Q: What does SevenNet-0 (machine-learned potential) give for ordered Sn0.5Ge0.3Si0.2 in R3m?
A: The bulk modulus K is 46 GPa.

Task: estimate the MACE-MPA-0+D3(BJ) (machine-learned potential) result for CsRbCdBe2O4 in Cm.
Answer: bulk modulus K 58 GPa

Q: What does PET-OMAD-S (machine-learned potential) give for Ca4NSbTe in Cmcm?
A: The bulk modulus K is 47 GPa.

Task: estimate the PET-OMat-S (machine-learned potential) result for MgNiPdAl in I4/mmm.
Answer: bulk modulus K 111 GPa

Task: estimate the PET-OMAD-S (machine-learned potential) result for Sr2Cu2Ga in Immm.
Answer: bulk modulus K 32 GPa

Task: estimate the PET-OMAD-S (machine-learned potential) result for Sc2InN3 in P2_1/m.
Answer: bulk modulus K 190 GPa

Q: What does GGA-PBEsol give for SrMgZn2 in R3m?
A: The bulk modulus K is 35 GPa.

Q: What does MACE-MPA-0 (machine-learned potential) give for ZrRuN in P4/nmm?
A: The bulk modulus K is 241 GPa.

Task: estimate the GGA-PBEsol result for Pt6SnSb in Fm-3m.
Answer: bulk modulus K 223 GPa

Q: What does HSE give for HfTi2In in Pmmm?
A: The bulk modulus K is 107 GPa.

Task: estimate the MACE-MPA-0 (machine-learned potential) result for LaPtBiO6 in P312.
Answer: bulk modulus K 116 GPa

Q: What does GGA-PBEsol give for AlSiO3 in P-31m?
A: The bulk modulus K is 157 GPa.

Task: estimate the GGA-PBEsol result for ScTe in P-6m2.
Answer: bulk modulus K 71 GPa

Task: estimate the GGA-PBEsol result for Mo3SiGe5 in C2.
Answer: bulk modulus K 186 GPa

Q: What does DFT-LDA give for ordered SnSe1.75S0.25 in R3m?
A: The bulk modulus K is 31 GPa.

Task: estimate the PET-MAD-S 1.6 (machine-learned potential) result for Ti2ZnIn in P4/mmm.
Answer: bulk modulus K 100 GPa

Task: estimate the GGA-PBEsol result for TiNbRu4Rh2Al4 in C2/m.
Answer: bulk modulus K 227 GPa

Q: What does rVV10 give for WNbS2TeSe in Pm?
A: The bulk modulus K is 46 GPa.

Task: estimate the GGA-PBEsol result for InGa3Al2P6 in P3m1.
Answer: bulk modulus K 81 GPa

Q: What does GGA-PBEsol give for RbZn4P2As in P4/mmm?
A: The bulk modulus K is 40 GPa.

Q: What does MACE-MPA-0 (machine-learned potential) give for Pb5GeSe6 in C2/m?
A: The bulk modulus K is 45 GPa.

Task: estimate the GGA-PBEsol result for AgAlSnS4 in I-4.
Answer: bulk modulus K 34 GPa

Task: estimate the GGA-PBEsol result for Y4Pb7Ge in Cm.
Answer: bulk modulus K 61 GPa

Task: estimate the BEEF-vdW result for ScRh2Ag in P4/mmm.
Answer: bulk modulus K 138 GPa